Computed values

LDA gives beta-tellurium trioxide (at 4 GPa) a computed smallest direct gap of 1.862 eV.